Computed values

crystal  case  theory  remark  ⁷¹Ga quadrupole coupling C_Q (eQV_zz/h) [MHz]  EFG tensor asymmetry
a-InGaZnO4 (low density, 4.75 g/cc)  Ga atom (bonded to 4 O; 3.74 Å from the defect) at interstitial H (charge -1; as a hydroxyl; nearest metals Zn at 2.6 Å, In at 2.8 Å, In at 2.8 Å, Zn at 2.9 Å and Zn at 3.1 Å)  r²SCAN  such values missed their lab check; a learned potential made the glass; it may ionize in a larger cell; metals trap two of the electrons, and in HSE06 such forms are almost never as stable as charge +1  -17.8  0.71